First-principles data

1. W3O8 (space group P21): r2SCAN+U average volume per atom 16.9 Å^3/atom